{"compound": "Ba₂MgTeO₆", "space_group": "Fm-3m, cubic", "method": "r2SCAN+rVV10", "formation energy [eV/atom]": -2.61}
{"compound": "Hf3N2", "space_group": "C2/m", "method": "r2SCAN meta-GGA", "formation energy [eV/atom]": -1.53}
{"compound": "Eu₃GeO", "space_group": "Imma, orthorhombic", "method": "r2SCAN meta-GGA", "formation energy [eV/atom]": -1.65}
{"compound": "LiPb31Se32", "space_group": "Pm-3m", "system": "no spin", "method": "r2SCAN+rVV10", "formation energy [eV/atom]": -0.68}
{"compound": "Ti₂P₅O₁₆", "space_group": "P2/c, monoclinic", "method": "r2SCAN meta-GGA", "formation energy [eV/atom]": -2.59}
{"compound": "Al2SeO6", "space_group": "P42/mnm", "method": "r2SCAN+rVV10", "formation energy [eV/atom]": -2.16}
{"compound": "Ba24GeSi7O40", "space_group": "I-4m2", "method": "r2SCAN0", "formation energy [eV/atom]": -3.14}
{"compound": "palladium dioxide", "space_group": "P4₂/mnm, tetragonal", "method": "r2SCAN meta-GGA", "formation energy [eV/atom]": -0.40}